Task: estimate the r2SCAN+rVV10 result for a lone Ni adatom on 1.5% biaxially compressed Al(111).
Answer: d_min(adatom–Al) at the lowest-energy adsorption site 2.22 Å, z_ad − z_top(clean) at the lowest-energy site 1.40 Å, absolute value of the Hirshfeld-projected spin moment on the adatom, most stable site 0.00 Bohr magnetons and ΔE(hcp − fcc) -0.008 eV

Q: What does rev-vdW-DF2 give for a single F adatom on bare RuAl(110)?
A: The d_min(adatom–Al) at the lowest-energy adsorption site is 1.96 Å, the z_ad − z_top(clean) at the lowest-energy site is 1.41 Å, the Bader partial charge at the energetically preferred site is -0.92 e and the absolute value of the Hirshfeld-projected spin moment on the adatom, most stable site is 0.00 Bohr magnetons.